Calculated properties

Task: estimate the AM05 result for Cd2SnGeAs4 (Ama2).
Answer: theoretical band gap 0.00 eV